Computed values

| formula | space group | method | remark | result | measured |
|---|---|---|---|---|---|
| CeAu2Cd | No. 225 | DFT (PBEsol) | - | crystal density 12.65 g/cc; mean nearest-neighbour distance 3.021 Å; length of lattice vector a 6.976 Å; mean distance between the cadmium site and the 8 closest atoms 3.021 Å | - |
| orthorhombic intermetallic AuZn | Pmma, orthorhombic | r2SCAN meta-GGA | - | crystal density 13.96 g/cc; mean nearest-neighbour distance 2.725 Å; length of lattice vector a 4.510 Å; lattice parameter b 3.064 Å; cell parameter along the c axis 4.517 Å; mean distance between the zinc site and the 12 closest atoms 2.847 Å | - |
| rhombohedral MgO (magnesium oxide) | R3m, rhombohedral | r2SCAN meta-GGA | - | crystal density 2.821 g/cc; mean nearest-neighbour distance 1.973 Å; length of lattice vector a 3.247 Å; mean distance between the magnesium site and the 4 closest atoms 1.976 Å | MgO (Fm-3m): density = 3.58 g/cm³ (Irtran 5) |
| monoclinic ordered Al<sub>2</sub>S<sub>2</sub>Te<sub>0.5</sub>Se<sub>0.5</sub> | Cm, monoclinic | r2SCAN+D3(BJ) | - | crystal density 3.255 g/cc; mean nearest-neighbour distance 2.317 Å; length of lattice vector a 20.65 Å; lattice parameter b 3.615 Å; cell parameter along the c axis 6.068 Å; lattice angle β of the conventional cell 94.01 ° | - |
| Zn2VO4 | Fd-3m | r2SCAN meta-GGA | - | crystal density 5.544 g/cc; mean nearest-neighbour distance 1.893 Å; length of lattice vector a 8.381 Å; average distance from Zn to its 6 nearest neighbors 2.097 Å | density = 5200 kg/m³, a = 8.38 Å (inverse spinel) |
| orthorhombic Cu<sub>2</sub>SSe<sub>2</sub>Sn | Cmc2<sub>1</sub>, orthorhombic | r2SCAN meta-GGA | - | crystal density 5.442 g/cc; mean nearest-neighbour distance 2.363 Å; length of lattice vector a 11.88 Å; lattice parameter b 6.839 Å; cell parameter along the c axis 6.547 Å; mean distance between the copper site and the 4 closest atoms 2.386 Å | - |
| tetragonal CHf<sub>3</sub>O<sub>2</sub> | I4/mmm, tetragonal | r2SCAN meta-GGA | doubtful: two programs disagree under PBEsol | crystal density 13.29 g/cc; cell parameter along the c axis 13.85 Å; mean distance between the oxygen site and the 6 closest atoms 2.330 Å | - |
| tetragonal intermetallic CaMgAu<sub>2</sub>Ga | I-4m2, tetragonal | r2SCAN meta-GGA | - | crystal density 8.312 g/cc; mean nearest-neighbour distance 2.786 Å; length of lattice vector a 4.168 Å; cell parameter along the c axis 12.14 Å; mean distance between the gallium site and the 8 closest atoms 2.809 Å | - |
| rhombohedral ordered HgSe<sub>0.75</sub>Te<sub>0.25</sub> | R-3m, rhombohedral | r2SCAN meta-GGA | - | crystal density 9.789 g/cc; mean nearest-neighbour distance 2.886 Å; length of lattice vector a 4.109 Å; cell parameter along the c axis 40.61 Å; mean distance between the mercury site and the 6 closest atoms 2.915 Å | - |
| hexagonal intermetallic BaAu | P6<sub>3</sub>/mmc, hexagonal | r2SCAN meta-GGA | - | crystal density 6.674 g/cc; mean nearest-neighbour distance 3.119 Å; length of lattice vector a 4.875 Å; cell parameter along the c axis 16.16 Å; average distance from Au to its 3 nearest neighbors 2.815 Å | - |
| ZrRuNiGa | F-43m | r2SCAN meta-GGA | - | crystal density 9.014 g/cc; mean nearest-neighbour distance 2.677 Å; length of lattice vector a 6.183 Å; mean distance between the gallium site and the 8 closest atoms 2.677 Å | - |
| ZnCd3S4 | P-43m | r2SCAN meta-GGA | - | crystal density 4.629 g/cc; mean nearest-neighbour distance 2.425 Å; length of lattice vector a 5.753 Å; average distance from Zn to its 4 nearest neighbors 2.356 Å; average distance from Cd to its 4 nearest neighbors 2.539 Å | - |
| tetragonal intermetallic Mg<sub>2</sub>ZrRh<sub>4</sub>In | P4/mmm, tetragonal | r2SCAN meta-GGA | - | crystal density 8.747 g/cc; mean nearest-neighbour distance 2.737 Å; length of lattice vector a 4.455 Å; cell parameter along the c axis 6.372 Å; mean distance between the zirconium site and the 8 closest atoms 2.735 Å | - |
| monoclinic GaGe<sub>2</sub>O<sub>7</sub>Sc | C2, monoclinic | r2SCAN meta-GGA | - | crystal density 4.793 g/cc; mean nearest-neighbour distance 1.799 Å; length of lattice vector a 6.383 Å; lattice parameter b 8.508 Å; cell parameter along the c axis 4.841 Å; lattice angle β of the conventional cell 101.3 ° | - |
| trigonal ordered AlP<sub>0.5</sub>As<sub>0.375</sub>Sb<sub>0.125</sub> | P3m1, trigonal | r2SCAN meta-GGA | - | crystal density 3.177 g/cc; mean nearest-neighbour distance 2.414 Å; length of lattice vector a 3.976 Å; cell parameter along the c axis 26.20 Å; mean distance between the aluminum site and the 4 closest atoms 2.444 Å | - |
| Hf2PdTe6 | R-3 | DFT (PBEsol) | - | crystal density 8.038 g/cc; mean nearest-neighbour distance 2.770 Å; length of lattice vector a 6.598 Å; cell parameter along the c axis 20.20 Å; average distance from Pd to its 6 nearest neighbors 2.747 Å; average distance from Hf to its 6 nearest neighbors 2.848 Å | - |